Calculated properties

## gas-phase dissociation SiMe3 → SiMe2 + CH3
r2SCAN-D4//ωB97X-D3(BJ) results
remark: not checked against measurements
bond dissociation energy (BDE) at 0 K: 2.80 eV

## the gas-phase dissociation Pd(CO)2 → Pd(CO) + CO
PBE0-D3(BJ)//ωB97X-D3(BJ) results
remark: not checked against measurements
bond dissociation energy (BDE) at 0 K: 1.50 eV

## gas-phase dissociation BuPO3H2 → CH3CH2CH2CH2PO2OH + H, parent molecule: butylphosphonic acid
ωB97M-V//ωB97X-D3(BJ) results
remark: not checked against measurements
bond dissociation energy (BDE) at 0 K: 4.85 eV

## gas-phase dissociation HfCl4(NHMe2) → HfCl4 + HNMe2
r2SCAN-D4//ωB97X-D3(BJ) results
remark: not checked against measurements
bond dissociation energy (BDE) at 0 K: 1.07 eV

## gas-phase dissociation AlHMeCl → AlHMe + Cl
CCSD(T)//ωB97X-D3(BJ) results
remark: not checked against measurements
bond dissociation energy (BDE) at 0 K: 5.21 eV

## removal of one oxygen atom from an isolated TaOCl2 molecule to leave TaCl2
CCSD(T)//ωB97X-D3(BJ) results
remark: not checked against measurements; a ground state's spin is unsure
bond dissociation energy (BDE) at 0 K: 8.14 eV

## removal of one chlorine atom from an isolated WCl6 molecule to leave WCl5
PBE0-D3(BJ)//ωB97X-D3(BJ) results
remark: not checked against measurements
bond dissociation energy (BDE) at 0 K: 2.18 eV

## the gas-phase dissociation IrHF → IrH + F
PBE0-D3(BJ)//ωB97X-D3(BJ) results
remark: not checked against measurements; a ground state's spin is unsure
bond dissociation energy (BDE) at 0 K: 3.84 eV